## GaLi3 in Fm-3m, -1.2% biaxial strain in the (110) plane
HSE06 hybrid DFT results
density of electronic states g(E) within roughly 0.2 eV on either side of the Fermi level: 0.336 states/eV per atom
mean Fermi velocity ⟨vF⟩: 9.539 10⁵ m/s
E(ε) − E(0): 0.693 meV per atom
mean biaxial stress (tension positive): -0.772 GPa

## Sr3P2 in P-3m1
AM05 results
calculated Eg: 0.57 eV

## Li4Ag4SeS3 in Cm
GGA-PBEsol results
mean atomic volume: 17.7 Å³ per atom

## Bi2In2Te5 in P-3m1
rVV10 results
ΔHf: -0.25 eV atom⁻¹

## ordered Ag2Si0.5Ge0.5Te3 in Cm
PET-OMat-S (machine-learned potential) results
mean atomic volume: 31.8 Å³ per atom

## KBrCl2 in R-3m
HSE06 hybrid DFT results
me*: 1.01 m_0

## InCuNi in F-43m
MS2 results
mean atomic volume: 15.9 Å³ per atom

## Li2ThSr2Te5 in C2/m
GGA-PBEsol results
remark: doubtful
mean high-frequency relative permittivity: 7.747
polarization-averaged long-wavelength refractive index: 2.783

## ordered KLiCdSe1.5S0.5 in C2
r2SCAN+D3(BJ) results
ΔHf: -1.22 eV atom⁻¹

## BiLi2RbBr3Cl3 in P1
HISS results
calculated Eg: 4.81 eV

## ordered AlSb0.75As0.25 in R-3m, at 1.5 GPa
PET-MAD-S 1.6 (machine-learned potential) results
softest optical mode frequency at q = 0 (negative if unstable): 57.53 cm⁻¹

## GaAlInAs2Sb in Cm
vdW-DF2 results
enthalpy of mixing ΔH_mix from the Cm end members InGa2As2Sb and InAl2As2Sb: 4.864 meV per atom

## V2TiScP2 in I4mm
r2SCAN+SOC results
density of electronic states g(E) within roughly 0.2 eV on either side of the Fermi level: 0.369 states/eV per atom

## Mg4P2O in I4/mmm
r2SCAN meta-GGA results
softest optical mode frequency at q = 0 (negative if unstable): 122.0 cm⁻¹

## LuCsS2O8 in P-3m1
r2SCAN+D3(BJ)-ATM results
calculated lowest direct band-gap energy E_dir: 6.339 eV

## SnNbS2Se2 in P-6m2, at 1.5 GPa
LDA+SOC results
density of electronic states g(E) within roughly 0.2 eV on either side of the Fermi level: 0.557 states/eV per atom

## ordered Cs0.5Rb0.5LaO2 in P-6m2
HISS results
calculated Eg: 5.09 eV

## Mo4TaW in Cmmm
r2SCAN meta-GGA results
density of electronic states g(E) within roughly 0.2 eV on either side of the Fermi level: 0.454 states/eV per atom
Drude plasma energy ħω_p averaged over directions: 6.824 eV
ρ0λ averaged over transport directions: 9.140 10⁻¹⁶ Ω m²

## Pd2HfTe6 in R-3
DFT-LDA results
mean atomic volume: 25.2 Å³ per atom

## InRu3Sc4 in P4/mmm
rMS-RPBEl results
remark: doubtful: it includes the strain energy of another functional's geometry
ΔHf: -0.50 eV atom⁻¹

## β-Pt2Si
HSE06 hybrid DFT results
density of electronic states g(E) within roughly 0.2 eV on either side of the Fermi level: 0.158 states/eV per atom

## NS in P21/c, at 1.5 GPa
HSE06+D3 results
remark: without LO-TO splitting
ω_max(Γ): 1013 cm⁻¹

## TiAl3-type Pd3In in I4/mmm, +0.75% uniaxial strain along [110]
MVS results
density of electronic states g(E) within roughly 0.2 eV on either side of the Fermi level: 0.349 states/eV per atom
mean Fermi velocity ⟨vF⟩: 7.514 10⁵ m/s

## Cu2RhSc in P4/mmm
r2SCAN meta-GGA results
ΔHf: -0.49 eV atom⁻¹